Relaxed structures from a DFT study of interstitial H in Zn2SnO4 (P4122)

They can include metastable forms and reference structures, such as a clean host or a free molecule. Learned potentials proposed many of the starting structures, and made any amorphous part.

A periodic cell (HO160Sn40Zn80, charge +1), relaxed in r2SCAN:
281
Lattice="6.133 12.266 -8.6148 6.133 12.266 8.6148 12.266 -6.133 -8.6148" pbc="T T T"
Zn 17.025 6.119 -15.102
O 18.335 7.7 -15.121
O 16.829 3.199 -13.005
O 16.832 6.038 -13.008
O 16.815 9.353 -13.027
Sn 15.323 4.67 -12.934
O 13.846 6.071 -12.87
Zn 18.398 10.89 -12.919
O 13.852 9.331 -12.838
O 19.973 9.327 -12.806
Zn 16.656 7.674 -12.037
O 15.202 4.552 -10.858
O 15.2 10.684 -10.858
Zn 13.642 -0.001 -10.767
Sn 13.7 3.062 -10.764
O 12.328 4.564 -10.823
Zn 13.637 6.125 -10.774
Sn 13.698 9.202 -10.768
O 12.328 10.702 -10.818
O 18.471 10.702 -10.801
Zn 19.782 12.288 -10.773
O 12.325 1.565 -10.713
O 15.195 1.577 -10.683
O 12.331 7.696 -10.709
O 15.195 7.707 -10.696
O 18.275 7.841 -10.73
Sn 19.877 9.242 -10.746
O 18.452 13.831 -10.709
O 21.326 13.842 -10.683
H 17.697 8.296 -10.066
Zn 10.705 4.575 -9.696
Zn 16.844 4.569 -9.697
Zn 10.707 10.709 -9.688
Zn 16.827 10.753 -9.695
O 13.835 0.061 -8.666
O 13.847 2.925 -8.697
O 13.852 6.184 -8.673
O 7.714 9.053 -8.696
O 13.87 9.055 -8.701
O 7.697 12.323 -8.664
O 13.835 12.325 -8.669
O 19.971 12.313 -8.671
O 19.975 15.182 -8.695
Zn 12.268 -4.759 -8.616
O 10.704 0.057 -8.56
Zn 12.268 1.375 -8.613
Sn 15.336 1.433 -8.614
O 10.709 6.19 -8.561
O 16.872 6.2 -8.559
Zn 12.275 7.501 -8.611
Sn 9.206 7.561 -8.615
Sn 15.347 7.554 -8.625
O 16.879 9.021 -8.583
O 10.699 12.325 -8.556
O 16.833 12.331 -8.551
Zn 12.265 13.642 -8.613
Zn 18.404 13.642 -8.609
Sn 15.331 13.705 -8.613
Sn 21.471 13.694 -8.613
O 10.689 2.927 -8.532
O 10.694 9.059 -8.529
O 16.82 15.196 -8.531
Zn 18.512 7.344 -8.336
Zn 13.824 -1.558 -7.542
Zn 7.69 4.569 -7.541
Zn 13.817 4.565 -7.541
Zn 7.69 10.699 -7.546
Zn 13.815 10.706 -7.545
Zn 19.96 10.704 -7.535
Zn 19.952 16.834 -7.546
O 15.483 7.713 -6.557
O 9.344 -4.553 -6.546
Sn 10.834 -3.056 -6.483
Zn 10.894 0.006 -6.46
O 9.34 1.576 -6.545
O 12.209 1.568 -6.512
O 15.476 1.579 -6.542
Sn 10.833 3.068 -6.463
Zn 10.89 6.132 -6.46
O 6.08 7.694 -6.513
O 9.346 7.711 -6.544
O 12.213 7.699 -6.52
Sn 4.709 9.193 -6.463
Sn 10.838 9.2 -6.462
Sn 16.963 9.209 -6.47
Zn 10.889 12.265 -6.46
Zn 17.024 12.274 -6.454
O 9.334 13.841 -6.537
O 12.203 13.831 -6.512
O 15.473 13.844 -6.544
O 18.342 13.832 -6.516
O 21.611 13.837 -6.543
Sn 10.83 15.33 -6.457
Sn 16.968 15.334 -6.461
Zn 17.021 18.393 -6.46
O 9.337 -1.57 -6.387
O 12.212 -1.563 -6.401
O 9.336 4.553 -6.378
O 12.208 4.567 -6.407
O 15.467 4.556 -6.37
Zn 16.957 6.122 -6.402
O 18.327 7.691 -6.406
O 6.082 10.696 -6.402
O 9.333 10.689 -6.373
O 12.207 10.702 -6.406
O 15.474 10.68 -6.393
O 18.339 10.694 -6.42
O 12.203 16.831 -6.401
O 15.47 16.819 -6.377
O 18.343 16.832 -6.404
O 21.603 16.806 -6.386
Zn 7.694 1.56 -5.39
Zn 13.828 1.553 -5.389
Zn 7.699 7.684 -5.391
Zn 13.824 7.686 -5.385
Zn 7.69 13.819 -5.386
Zn 13.827 13.821 -5.39
Zn 19.962 13.814 -5.391
Zn 19.957 19.95 -5.398
O 10.703 -0.062 -4.355
O 4.551 3.201 -4.386
O 10.687 3.208 -4.392
O 16.823 3.204 -4.391
O 4.567 6.069 -4.361
O 10.698 6.073 -4.363
O 10.688 9.339 -4.392
O 16.819 9.342 -4.4
O 10.692 12.207 -4.355
O 16.831 12.203 -4.366
O 10.679 15.469 -4.385
O 16.823 15.47 -4.391
O 10.702 18.338 -4.359
O 16.835 18.336 -4.359
Zn 6.131 -1.376 -4.304
Sn 9.191 -1.423 -4.318
O 7.693 -0.056 -4.252
Sn 9.197 4.7 -4.308
Sn 15.324 4.685 -4.292
Zn 6.135 4.756 -4.305
Zn 12.262 4.757 -4.307
O 7.698 6.076 -4.251
O 13.834 6.07 -4.255
O 16.822 6.062 -4.336
Sn 9.2 10.831 -4.31
Sn 15.329 10.831 -4.314
Zn 6.141 10.876 -4.305
Zn 12.264 10.889 -4.307
Zn 18.397 10.888 -4.303
O 13.83 12.204 -4.258
O 19.962 12.202 -4.255
Sn 9.204 16.967 -4.309
Zn 12.271 17.022 -4.306
Sn 15.332 16.962 -4.307
Zn 18.397 17.022 -4.307
O 13.835 18.338 -4.251
O 13.834 -0.066 -4.246
O 7.708 3.204 -4.225
O 13.841 3.196 -4.219
O 7.71 9.341 -4.22
O 13.846 9.335 -4.23
O 19.976 9.343 -4.212
O 7.692 12.223 -4.2
O 13.842 15.467 -4.224
O 19.972 15.459 -4.223
Zn 4.573 1.555 -3.22
Zn 10.708 1.566 -3.236
Zn 4.574 7.685 -3.231
Zn 10.713 7.691 -3.236
Zn 16.845 7.7 -3.232
Zn 10.714 13.826 -3.241
Zn 16.845 13.825 -3.236
Zn 10.714 19.957 -3.23
Zn 16.844 19.95 -3.226
Zn 7.511 0.005 -2.151
Sn 7.563 3.065 -2.155
O 15.187 4.549 -2.227
O 2.926 4.557 -2.231
O 6.189 4.565 -2.206
O 9.056 4.553 -2.238
O 12.323 4.567 -2.208
Zn 7.507 6.127 -2.151
Zn 13.64 6.132 -2.154
Sn 7.569 9.186 -2.151
Sn 13.703 9.195 -2.159
O 6.218 10.726 -2.192
O 9.082 10.667 -2.234
O 12.332 10.698 -2.211
O 15.192 10.687 -2.244
O 18.458 10.701 -2.206
Zn 13.644 12.265 -2.156
Sn 13.699 15.325 -2.156
O 9.088 16.824 -2.225
O 12.333 16.83 -2.208
O 15.194 16.814 -2.237
Zn 13.65 18.396 -2.152
Sn 13.698 21.459 -2.151
O 2.925 1.578 -2.064
O 6.19 1.565 -2.095
O 9.061 1.577 -2.069
Sn 13.692 3.066 -2.148
O 6.189 7.701 -2.097
O 9.063 7.705 -2.07
O 12.325 7.699 -2.1
O 15.195 7.709 -2.073
O 18.46 7.699 -2.101
Sn 19.83 9.201 -2.143
Zn 7.604 12.202 -2.115
O 9.004 13.815 -2.069
O 12.313 13.831 -2.094
O 15.193 13.838 -2.073
O 12.327 19.958 -2.096
O 15.197 19.973 -2.069
Zn 4.573 4.575 -1.075
Zn 10.702 4.577 -1.083
Zn 16.84 4.571 -1.08
Zn 10.734 10.69 -1.066
Zn 16.835 10.715 -1.088
Zn 10.739 16.849 -1.064
O 1.574 2.924 -0.076
O 7.706 2.926 -0.083
O 7.7 6.188 -0.052
O 13.834 6.188 -0.055
O 7.713 9.049 -0.083
O 13.845 9.056 -0.087
O 7.748 12.279 -0.054
O 13.838 12.321 -0.057
O 7.673 15.133 -0.073
O 13.841 15.185 -0.084
O 13.839 18.453 -0.052
Sn 3.064 1.431 0.005
O 16.834 6.191 0.05
Zn 6.136 7.504 0.005
Zn 12.269 7.505 -0.001
Sn 9.204 7.557 0.001
Sn 15.332 7.562 -0.004
Zn 12.284 13.636 0.009
Sn 9.23 13.696 0.01
Sn 15.339 13.696 -0.002
Zn 12.274 19.77 0.003
O 4.55 2.927 0.089
O 4.569 6.192 0.06
O 10.703 6.188 0.056
O 4.556 9.065 0.085
O 10.69 9.054 0.091
O 16.822 9.061 0.072
O 10.712 12.319 0.052
O 10.68 15.195 0.084
O 10.707 18.456 0.063
O 10.691 21.322 0.083
Zn 7.686 4.57 1.076
Zn 7.703 10.645 1.114
Zn 13.82 10.702 1.068
O 6.077 7.705 2.102
O 9.342 7.71 2.071
O 12.208 7.693 2.1
O 9.331 13.837 2.073
O 12.201 13.828 2.1
O 3.2 4.551 2.243
Zn 4.76 6.135 2.156
Sn 4.702 9.202 2.154
Sn 10.839 9.193 2.161
O 6.066 10.716 2.207
O 9.345 10.683 2.247
O 12.21 10.696 2.211
Zn 10.893 12.259 2.167
Sn 10.832 15.33 2.163
O 9.333 16.809 2.239
O 12.205 16.828 2.208
Zn 10.891 18.398 2.158
Zn 7.697 7.683 3.23
Zn 7.722 13.821 3.291
O 10.696 9.334 4.232
Sn 9.204 10.822 4.321
Zn 6.133 10.885 4.316
O 10.697 12.204 4.26
Sn 9.198 16.965 4.313
O 7.713 9.333 4.392
O 7.704 12.193 4.377
O 6.193 10.693 6.412
O 9.062 10.681 6.387
Zn 7.508 12.261 6.471

A periodic cell (HO64Sn16Zn32, charge +1), relaxed in r2SCAN with forces of up to 0.16 eV/Å left:
113
Lattice="6.133 6.133 -8.6148 6.133 -6.133 -8.6148 -6.133 6.133 -8.6148" pbc="T T T"
Zn 4.763 6.12 -23.729
O 4.558 6.041 -21.65
O 4.556 3.187 -21.634
O 7.716 3.186 -21.465
Zn 6.137 4.742 -21.549
Zn 4.391 7.696 -20.681
O 2.943 4.562 -19.485
O 6.215 4.56 -19.455
Sn 7.569 3.038 -19.4
O 6.186 1.546 -19.33
O 2.929 1.584 -19.297
O 9.052 1.554 -19.305
O 2.93 7.732 -19.341
Zn 4.59 4.565 -18.335
O 4.721 6.326 -17.383
O 1.57 0.067 -17.284
O 1.576 2.941 -17.311
O 7.701 2.913 -17.327
O 1.647 6.202 -17.299
Sn 3.126 7.598 -17.269
O 1.616 9.064 -17.326
O 4.558 0.073 -17.167
O 10.693 0.055 -17.188
Zn 6.129 1.375 -17.23
Sn 9.189 1.423 -17.237
Sn 3.062 1.451 -17.226
O 4.55 2.951 -17.151
Zn 0.059 7.496 -17.226
Zn 7.692 4.536 -16.154
Zn 1.567 4.59 -16.161
O 3.202 1.599 -15.158
O 9.339 1.583 -15.171
O 3.236 7.677 -15.182
Zn 4.751 0.022 -15.073
O -0.066 1.57 -15.138
O 6.07 1.585 -15.136
Sn -1.433 3.079 -15.119
Sn 4.699 3.083 -15.085
Zn -1.366 6.132 -15.076
O -0.044 7.692 -15.148
Sn -1.427 9.191 -15.087
O 3.195 -1.575 -14.995
O 6.069 -1.557 -15.017
O -0.051 4.57 -15.034
O 3.211 4.584 -14.984
O 6.046 4.616 -15.047
Zn 4.691 6.15 -14.984
O -0.057 10.689 -15.034
Zn 1.551 1.548 -14.009
Zn 7.687 1.56 -14.017
Zn 1.563 7.668 -14
O -1.583 3.228 -13.051
O 4.54 -2.92 -12.992
O 4.557 -0.058 -12.978
O 4.548 3.199 -13.01
O -1.569 6.07 -12.982
Sn 9.195 -1.46 -12.948
Sn 3.06 -1.439 -12.926
Zn 6.131 -1.361 -12.919
O 1.564 -0.065 -12.868
O 7.715 -0.057 -12.883
O 7.704 3.209 -12.852
Zn -0.009 4.75 -12.928
Sn 3.053 4.668 -12.896
Zn 6.129 4.767 -12.92
O 1.559 6.048 -12.863
O 4.541 6.05 -12.92
O 7.709 -2.921 -12.829
O 1.55 3.174 -12.803
Zn 4.58 1.554 -11.853
Zn -1.562 7.682 -11.843
O 2.935 -1.595 -10.855
O -0.053 1.474 -10.876
O -3.203 4.553 -10.862
Sn 7.573 -3.056 -10.76
O 6.207 -1.55 -10.83
Zn 1.455 -0.064 -10.765
Zn 7.532 0.009 -10.781
Sn 7.555 3.076 -10.779
O 0.035 4.523 -10.812
O 2.902 4.521 -10.827
O 6.189 4.574 -10.823
Zn 1.36 6.112 -10.764
O 6.199 -4.557 -10.714
O 2.879 1.556 -10.693
O 6.192 1.566 -10.714
Sn 1.41 3.05 -10.744
H -0.59 1.101 -10.132
Zn 4.59 -1.57 -9.71
Zn -1.584 4.591 -9.674
Zn 4.574 4.576 -9.7
O 1.604 0.047 -8.675
O 1.534 2.859 -8.691
O 1.557 6.174 -8.672
Zn 6.131 -4.762 -8.622
O 4.549 -3.213 -8.558
O 4.61 0.051 -8.579
Sn 3.125 1.419 -8.632
O -1.517 2.938 -8.507
O 4.56 2.922 -8.546
Zn 0.182 1.349 -8.233
Zn -4.579 4.581 -7.549
Zn 1.549 4.574 -7.532
O 3.207 1.564 -6.558
O 3.204 -1.568 -6.397
Sn -1.452 3.092 -6.434
O 3.196 4.527 -6.402
O -0.085 1.569 -6.332
Zn 1.62 1.564 -5.314
Sn 3.057 -1.431 -4.322
O 1.566 -0.065 -4.241
Zn -1.555 1.562 -3.217
Zn 1.382 0.006 -2.147

A periodic cell (HO64Sn16Zn32, charge +1), relaxed in HSE06:
113
Lattice="6.133 6.133 -8.6148 6.133 -6.133 -8.6148 -6.133 6.133 -8.6148" pbc="T T T"
Zn 4.749 6.14 -23.696
O 6.06 4.573 -23.63
O 4.55 3.216 -21.622
O 4.542 6.059 -21.603
Zn 6.124 4.745 -21.517
O 7.71 3.219 -21.448
Zn 4.353 7.709 -20.58
O 2.941 4.562 -19.478
Sn 7.573 3.028 -19.397
O 6.247 4.567 -19.414
O 2.929 1.595 -19.294
O 6.199 1.555 -19.337
O 9.062 1.572 -19.289
O 2.903 7.728 -19.286
Zn 4.59 4.591 -18.31
O 1.576 0.086 -17.28
O 7.705 0.063 -17.286
O 1.593 2.94 -17.318
O 7.719 2.927 -17.329
O 1.593 6.215 -17.277
O 1.598 9.074 -17.316
O 4.563 0.072 -17.183
O 10.695 0.082 -17.171
Zn 0.003 1.395 -17.232
Sn 3.077 1.448 -17.239
Zn 6.132 1.383 -17.227
Sn 9.198 1.439 -17.225
O 4.608 6.245 -17.204
Zn 0.015 7.518 -17.218
Sn 3.082 7.584 -17.229
O 4.554 2.943 -17.143
Zn 1.558 4.587 -16.154
Zn 7.687 4.542 -16.121
O 3.215 1.591 -15.18
O 9.332 1.596 -15.168
O 3.204 7.723 -15.168
Zn 4.749 0.011 -15.078
O -0.078 1.586 -15.125
O 6.059 1.581 -15.13
Sn -1.445 3.081 -15.091
Sn 4.696 3.076 -15.082
Zn -1.38 6.14 -15.066
Zn 4.725 6.139 -15.051
O -0.077 7.717 -15.128
Sn -1.438 9.216 -15.065
O 3.188 -1.569 -14.978
O 6.048 -1.568 -15.021
O 9.317 -1.591 -14.989
O -0.071 4.567 -15.028
O 3.213 4.566 -14.988
O 6.054 4.575 -15.022
Zn 1.577 1.577 -14.059
Zn 7.675 1.562 -14.002
Zn 1.549 7.689 -14.001
O 4.528 -2.907 -13.004
O 4.539 -0.058 -12.969
O -1.601 3.219 -13.033
O 4.548 3.21 -13.017
O -1.571 6.063 -12.971
O 4.559 6.073 -12.96
Sn 3.045 -1.417 -12.924
Zn 6.119 -1.372 -12.91
Sn 9.181 -1.444 -12.929
O 7.701 -0.06 -12.869
Sn 3.074 4.707 -12.928
Zn 0.001 4.752 -12.929
Zn 6.131 4.76 -12.918
O 1.572 6.063 -12.866
O 7.707 -2.919 -12.822
O 1.544 -0.023 -12.832
O 1.611 3.205 -12.842
O 7.718 3.207 -12.822
H 0.474 1.075 -11.877
Zn 4.587 1.566 -11.849
Zn -1.563 7.69 -11.849
O 0.097 1.52 -11.084
O 2.954 -1.613 -10.856
O -3.197 4.546 -10.86
O 2.945 4.546 -10.859
Sn 7.581 -3.049 -10.76
O 6.213 -1.557 -10.813
Zn 7.51 0.012 -10.766
Sn 1.49 3.081 -10.787
Sn 7.558 3.088 -10.757
O 0.08 4.514 -10.821
O 6.204 4.581 -10.814
Zn 1.377 6.12 -10.763
O 6.21 -4.54 -10.715
O 2.907 1.556 -10.657
O 6.195 1.59 -10.702
Zn 1.557 -0.158 -10.587
Zn 4.61 -1.555 -9.677
Zn -1.555 4.579 -9.688
Zn 4.591 4.602 -9.684
O 1.51 2.878 -8.737
O 1.575 0.085 -8.612
O 4.559 0.082 -8.561
Sn 3.085 1.461 -8.591
O 4.546 -3.198 -8.528
O -1.542 2.912 -8.523
O 4.53 2.953 -8.515
Zn 0.041 1.377 -8.432
Zn -4.589 4.594 -7.542
Zn 1.534 4.583 -7.533
O 3.198 1.603 -6.545
O 3.201 -1.571 -6.369
O -0.089 1.585 -6.434
Sn -1.461 3.083 -6.442
Zn 1.564 1.565 -5.347
Sn 3.06 -1.428 -4.306
O 1.571 -0.066 -4.246
Zn -1.547 1.573 -3.225
Zn 1.384 0.018 -2.151

A periodic cell (HO64Sn16Zn32, net moment 1 μB), relaxed in HSE06 with forces of up to 0.24 eV/Å left:
113
Lattice="6.133 6.133 -8.6148 6.133 -6.133 -8.6148 -6.133 6.133 -8.6148" pbc="T T T"
Zn 4.75 6.14 -23.696
O 6.061 4.573 -23.628
O 4.551 3.216 -21.623
O 4.542 6.061 -21.605
Zn 6.122 4.748 -21.515
O 7.709 3.222 -21.447
Zn 4.357 7.711 -20.579
O 2.939 4.561 -19.478
Sn 7.572 3.025 -19.395
O 6.243 4.566 -19.413
O 2.93 1.592 -19.298
O 6.196 1.554 -19.336
O 9.061 1.569 -19.292
O 2.904 7.726 -19.289
Zn 4.587 4.588 -18.309
O 1.574 0.084 -17.281
O 7.704 0.06 -17.288
O 1.591 2.94 -17.314
O 7.716 2.926 -17.328
O 1.591 6.214 -17.279
O 1.597 9.071 -17.317
O 4.562 0.073 -17.182
O 10.696 0.082 -17.17
Zn 0.004 1.395 -17.231
Sn 3.072 1.448 -17.244
Zn 6.133 1.383 -17.228
Sn 9.195 1.437 -17.228
O 4.609 6.242 -17.203
Zn 0.014 7.517 -17.218
Sn 3.081 7.581 -17.23
O 4.554 2.939 -17.141
Zn 1.558 4.588 -16.153
Zn 7.688 4.542 -16.122
O 3.216 1.592 -15.181
O 9.331 1.595 -15.169
O 3.207 7.723 -15.168
Zn 4.751 0.01 -15.078
O -0.075 1.586 -15.126
O 6.06 1.582 -15.133
Sn -1.444 3.081 -15.092
Sn 4.698 3.079 -15.079
Zn -1.379 6.142 -15.066
Zn 4.728 6.139 -15.051
O -0.073 7.717 -15.129
Sn -1.437 9.213 -15.069
O 3.187 -1.566 -14.982
O 6.052 -1.566 -15.02
O 9.32 -1.59 -14.99
O -0.07 4.568 -15.026
O 3.213 4.569 -14.99
O 6.058 4.577 -15.02
Zn 1.579 1.579 -14.058
Zn 7.675 1.563 -14.003
Zn 1.552 7.691 -14
O 4.529 -2.905 -13.002
O 4.541 -0.054 -12.971
O -1.6 3.221 -13.033
O 4.549 3.212 -13.015
O -1.571 6.063 -12.973
O 4.561 6.074 -12.962
Sn 3.047 -1.414 -12.928
Zn 6.118 -1.371 -12.91
Sn 9.182 -1.441 -12.93
O 7.7 -0.059 -12.867
Sn 3.075 4.709 -12.929
Zn 0.002 4.752 -12.929
Zn 6.132 4.76 -12.918
O 1.572 6.066 -12.864
O 7.708 -2.917 -12.817
O 1.542 -0.02 -12.829
O 1.611 3.209 -12.843
O 7.717 3.207 -12.824
H 0.476 1.076 -11.875
Zn -1.563 7.69 -11.852
Zn 4.584 1.568 -11.847
O 0.096 1.515 -11.087
O 2.953 -1.611 -10.856
O -3.198 4.548 -10.858
O 2.945 4.547 -10.858
Sn 7.58 -3.054 -10.754
O 6.212 -1.558 -10.815
Zn 7.509 0.013 -10.765
Sn 1.489 3.082 -10.787
Sn 7.557 3.088 -10.759
O 0.076 4.514 -10.823
O 6.202 4.582 -10.816
Zn 1.374 6.119 -10.764
O 6.206 -4.542 -10.713
O 2.905 1.552 -10.656
O 6.193 1.589 -10.701
Zn 1.556 -0.16 -10.585
Zn 4.609 -1.557 -9.676
Zn -1.556 4.578 -9.687
Zn 4.59 4.602 -9.684
O 1.511 2.875 -8.737
O 1.576 0.085 -8.612
O 4.561 0.079 -8.559
Sn 3.09 1.462 -8.585
O 4.545 -3.201 -8.528
O -1.542 2.911 -8.523
O 4.533 2.953 -8.518
Zn 0.041 1.378 -8.432
Zn -4.59 4.591 -7.544
Zn 1.537 4.58 -7.535
O 3.197 1.601 -6.538
O 3.202 -1.57 -6.37
O -0.087 1.585 -6.435
Sn -1.459 3.086 -6.44
Zn 1.564 1.567 -5.345
Sn 3.059 -1.427 -4.305
O 1.57 -0.064 -4.244
Zn -1.548 1.573 -3.226
Zn 1.383 0.018 -2.15

A periodic cell (HO64Sn16Zn32, charge -1), relaxed in HSE06:
113
Lattice="6.133 6.133 -8.6148 6.133 -6.133 -8.6148 -6.133 6.133 -8.6148" pbc="T T T"
Zn 4.768 6.096 -23.749
O 4.559 6.028 -21.769
O 4.542 3.182 -21.625
O 7.752 3.2 -21.467
Zn 6.132 4.758 -21.54
Zn 4.579 7.524 -20.377
O 2.835 4.498 -19.518
O 6.29 4.527 -19.471
Sn 7.613 3.053 -19.407
H 4.517 6.137 -19.386
O 2.915 1.576 -19.311
O 6.224 1.569 -19.347
O 9.085 1.579 -19.293
O 2.833 7.775 -19.255
Zn 4.58 4.751 -18.397
O 1.587 0.091 -17.282
O 7.713 0.079 -17.287
Zn 6.138 1.416 -17.25
Sn 3.073 1.484 -17.255
O 1.559 2.934 -17.342
O 7.732 2.932 -17.335
O 1.574 6.2 -17.269
O 1.556 9.074 -17.287
O 4.564 0.109 -17.206
O 10.698 0.075 -17.182
Zn 0.012 1.4 -17.23
Sn 9.203 1.448 -17.227
O 4.535 2.997 -17.177
Zn 0.003 7.503 -17.217
Sn 3.062 7.584 -17.218
O 4.558 6.244 -17.004
Zn 1.546 4.571 -16.155
O 3.206 1.613 -15.193
O 6.058 1.605 -15.154
O 9.318 1.59 -15.18
O 3.188 7.778 -15.155
Zn 4.743 0.033 -15.097
O -0.056 1.57 -15.141
Sn 4.69 3.103 -15.117
Zn -1.39 6.107 -15.061
O -0.079 7.677 -15.109
Sn -1.435 9.179 -15.067
O 3.218 -1.548 -14.993
O 6.054 -1.536 -15.048
Sn -1.443 3.036 -15.039
O -0.075 4.536 -15.004
O 3.185 4.55 -14.978
O 6.077 4.57 -15.017
Zn 4.767 6.176 -15.024
O -0.054 10.656 -15.04
Zn 1.563 1.567 -14.006
Zn 7.679 1.57 -14.002
Zn 1.557 7.691 -14.003
O 4.559 -2.915 -13.026
O 4.564 -0.05 -12.997
O -1.599 3.141 -12.979
O 4.552 3.211 -13.036
O -1.569 6.03 -12.951
O 4.565 6.065 -12.976
O 7.689 -2.933 -12.871
Sn 3.077 -1.426 -12.932
Zn 6.135 -1.364 -12.941
Sn 9.197 -1.444 -12.941
O 1.583 -0.06 -12.886
O 7.707 -0.061 -12.89
Sn -3.06 4.655 -12.901
Zn 0.006 4.725 -12.908
Sn 3.07 4.692 -12.931
Zn 6.145 4.741 -12.928
O 1.581 6.061 -12.871
O 1.598 3.208 -12.824
O 7.692 3.206 -12.816
Zn 4.581 1.562 -11.857
Zn -1.552 7.678 -11.841
O 2.966 -1.584 -10.876
O 2.952 4.561 -10.864
Sn 7.534 -3.076 -10.803
O 6.177 -1.566 -10.837
Zn 1.385 0.004 -10.772
Zn 7.522 0.004 -10.772
Sn 1.48 3.087 -10.751
O -3.218 4.563 -10.846
O 0.091 4.571 -10.811
O 6.19 4.58 -10.812
Zn 1.387 6.136 -10.771
O 6.19 -4.573 -10.731
O 0.157 1.613 -10.688
O 2.965 1.591 -10.667
O 6.176 1.573 -10.705
Sn 7.534 3.083 -10.74
Zn 4.582 -1.556 -9.686
Zn -1.551 4.594 -9.702
Zn 4.579 4.57 -9.674
O 1.583 0.067 -8.657
O 1.619 2.941 -8.691
Zn -0.001 1.381 -8.619
Sn 3.076 1.432 -8.611
O 4.553 -3.204 -8.506
O 4.564 0.057 -8.546
O 4.559 2.921 -8.516
O -1.591 2.957 -8.532
Zn 1.562 -1.559 -7.537
Zn -4.565 4.592 -7.54
Zn 1.556 4.583 -7.54
O 3.218 1.554 -6.551
O -0.054 1.617 -6.504
Sn -1.434 3.095 -6.475
O 3.187 4.494 -6.389
O 3.207 -1.606 -6.349
Zn 1.568 1.548 -5.388
O 1.587 -0.084 -4.261
Zn -1.554 1.569 -3.253
Zn 1.403 0.003 -2.157

A periodic cell (HO64Sn16Zn32, net moment 1 μB), relaxed in HSE06 with forces of up to 0.12 eV/Å left:
113
Lattice="6.133 6.133 -8.6148 6.133 -6.133 -8.6148 -6.133 6.133 -8.6148" pbc="T T T"
Zn 4.755 6.127 -23.711
O 4.548 3.202 -21.63
O 4.558 6.063 -21.636
O 7.724 3.205 -21.451
Zn 6.136 4.748 -21.543
O 2.914 4.532 -19.487
Sn 7.589 3.062 -19.391
O 6.226 4.549 -19.439
H 4.601 6.136 -19.387
O 2.927 1.585 -19.293
O 6.212 1.575 -19.337
O 9.071 1.586 -19.292
O 2.914 7.741 -19.285
Zn 4.581 4.575 -18.299
O 1.575 0.078 -17.281
O 7.711 0.075 -17.284
O 1.583 2.932 -17.329
O 7.722 2.931 -17.328
O 1.578 6.208 -17.282
O 1.58 9.07 -17.316
O 4.562 0.081 -17.188
O 10.695 0.075 -17.179
Zn 0.004 1.391 -17.232
Sn 3.068 1.446 -17.232
Zn 6.138 1.387 -17.233
Sn 9.202 1.444 -17.231
Sn 3.064 7.585 -17.225
O 4.546 2.942 -17.143
O 4.558 6.21 -17.137
Zn 1.554 4.579 -16.156
O 3.204 1.591 -15.173
O 9.334 1.592 -15.174
O 3.201 7.734 -15.168
Zn 4.747 0.009 -15.082
O -0.071 1.577 -15.13
O 6.061 1.58 -15.134
Sn -1.441 3.067 -15.077
Sn 4.692 3.072 -15.081
Zn -1.387 6.131 -15.077
Zn 4.754 6.146 -15.062
O -0.074 7.702 -15.126
Sn -1.438 9.198 -15.076
O 3.207 -1.575 -14.986
O 6.059 -1.562 -15.033
O 3.201 4.548 -14.983
O -0.072 4.56 -15.025
O 6.062 4.562 -15.029
O -0.069 10.688 -15.031
Zn 1.555 1.56 -14.001
Zn 7.687 1.56 -14.002
Zn 1.555 7.692 -14.002
O 4.551 -2.923 -13.02
O 4.56 -0.065 -12.979
O -1.588 3.198 -13.015
O 4.55 3.207 -13.019
O -1.571 6.058 -12.97
O 4.562 6.064 -12.978
Sn 3.068 -1.435 -12.926
Zn 6.133 -1.375 -12.927
Sn 9.197 -1.445 -12.934
O 1.573 -0.069 -12.875
O 7.712 -0.068 -12.876
Sn 3.068 4.696 -12.926
Zn 6.137 4.749 -12.926
Zn 0.005 4.754 -12.925
O 1.578 6.066 -12.873
O 7.712 -2.93 -12.842
O 1.589 3.208 -12.83
O 7.715 3.207 -12.829
Zn -1.552 1.565 -11.859
Zn 4.58 1.558 -11.849
Zn -1.553 7.688 -11.844
O 2.938 -1.581 -10.867
O -3.205 4.555 -10.864
O 2.939 4.555 -10.865
Sn 7.564 -3.068 -10.779
O 6.203 -1.568 -10.825
Zn 1.394 0.003 -10.771
Zn 7.518 0.004 -10.772
Sn 1.456 3.078 -10.767
Sn 7.564 3.075 -10.764
O 0.079 4.565 -10.821
O 6.203 4.567 -10.819
Zn 1.386 6.136 -10.771
O 6.204 -4.561 -10.724
O 0.093 1.59 -10.719
O 2.937 1.588 -10.676
O 6.203 1.575 -10.719
Zn 4.581 -1.551 -9.695
Zn -1.552 4.585 -9.699
Zn 4.581 4.58 -9.688
O 1.573 0.075 -8.668
O 1.591 2.935 -8.707
O 4.56 0.072 -8.565
Zn 0.003 1.391 -8.614
Sn 3.068 1.442 -8.618
Zn 6.133 1.381 -8.616
O 4.551 -3.2 -8.524
O -1.584 2.938 -8.527
O 4.551 2.93 -8.522
Zn 1.556 -1.553 -7.542
Zn -4.575 4.585 -7.539
Zn 1.555 4.582 -7.542
O 3.207 1.582 -6.558
O -0.069 1.585 -6.513
Sn -1.438 3.076 -6.466
O 3.204 -1.585 -6.369
O 3.2 4.539 -6.376
Zn 1.558 1.555 -5.389
Sn 3.067 -1.44 -4.309
O 1.575 -0.071 -4.262
Zn -1.552 1.56 -3.239
Zn 1.39 0.003 -2.156
